Computed values

Task: estimate the r²SCAN result for Ni₃VZr₂ (R3̄m, rhombohedral).
Answer: a 5.036 Å, lattice parameter c 11.87 Å, theoretical density 7.823 g/cm³ and mean nearest-neighbour distance 2.577 Å

Q: What does r²SCAN give for Al₃B₅PSb₇ (Pmm2, orthorhombic) (-2.4% uniaxial deformation along [100])?
A: The a is 3.778 Å, the cell length b is 7.851 Å, the lattice parameter c is 11.27 Å, the theoretical density is 5.057 g/cm³, the mean nearest-neighbour distance is 2.298 Å and the minimum distance from P to its nearest neighbors is 2.022 Å.

Task: estimate the HSE result for Cs₂ScSe₄Y (P3̄m1, trigonal).
Answer: a 4.146 Å, lattice parameter c 16.55 Å, theoretical density 4.822 g/cm³, mean nearest-neighbour distance 3.009 Å, minimum distance from Sc to its nearest neighbors 2.783 Å and longest Sc–neighbour distance in the first coordination sphere 2.783 Å

Q: What does r²SCAN give for Ge₇S₅Se₂ (R3̄m, rhombohedral) (at p = 4 GPa)?
A: The a is 3.790 Å, the lattice parameter c is 64.91 Å, the theoretical density is 5.100 g/cm³, the mean nearest-neighbour distance is 2.673 Å and the average of the 6 shortest interatomic distances from the Ge site is 2.679 Å.

Q: What does HSE give for As₂Ca₃PS₃Y₃ (Cm, monoclinic)?
A: The a is 7.047 Å, the cell length b is 12.21 Å, the lattice parameter c is 7.073 Å, the theoretical density is 3.843 g/cm³, the mean nearest-neighbour distance is 2.835 Å and the β angle of the conventional unit cell is 109.4 degrees.

Task: estimate the r²SCAN result for FeP₂RuSr (I4̄m2, tetragonal).
Answer: a 3.910 Å, lattice parameter c 11.44 Å, theoretical density 5.820 g/cm³ and mean nearest-neighbour distance 2.456 Å

Q: What does r²SCAN give for Ir8Ni3 (C2/m) (+0.75% uniaxial strain along [001])?
A: The a is 8.439 Å, the cell length b is 3.727 Å, the lattice parameter c is 9.694 Å, the theoretical density is 19.31 g/cm³, the mean nearest-neighbour distance is 2.644 Å and the minimum distance from Ni to its nearest neighbors is 2.642 Å.

Task: estimate the HSE06+D3 result for C₆H₁₁NSe₅ (P1, triclinic) (at p = 4 GPa).
Answer: a 6.079 Å, cell length b 6.518 Å, lattice parameter c 6.910 Å, theoretical density 3.289 g/cm³, mean nearest-neighbour distance 1.266 Å and minimum distance from H to its nearest neighbors 1.040 Å

Q: What does r²SCAN give for MgZrPd2 (Cmmm) (+4.5% biaxial strain in the (100) plane)?
A: The a is 6.349 Å, the mean nearest-neighbour distance is 2.856 Å and the strain component in the direction normal to (100) is -4.799 %.

Q: What does HSE give for Al₃As₂In₄P₅ (R3m, rhombohedral) (at p = 2 GPa)?
A: The a is 4.044 Å, the lattice parameter c is 69.50 Å, the theoretical density is 4.276 g/cm³, the mean nearest-neighbour distance is 2.434 Å, the minimum distance from P to its nearest neighbors is 2.340 Å and the longest P–neighbour distance in the first coordination sphere is 2.540 Å.

Q: What does GGA-PBEsol give for KSe₂Sm (R3̄m, rhombohedral)?
A: The a is 4.273 Å, the lattice parameter c is 22.47 Å, the theoretical density is 4.871 g/cm³, the mean nearest-neighbour distance is 3.010 Å, the minimum distance from K to its nearest neighbors is 3.303 Å and the longest K–neighbour distance in the first coordination sphere is 3.303 Å.

Q: What does r²SCAN give for B₂Hf₃N (P3̄m1, trigonal) (+2.4% uniaxial deformation along [0001])?
A: The a is 3.293 Å, the lattice parameter c is 8.475 Å, the theoretical density is 11.91 g/cm³, the mean nearest-neighbour distance is 2.359 Å, the minimum distance from B to its nearest neighbors is 2.387 Å and the longest B–neighbour distance in the first coordination sphere is 2.389 Å.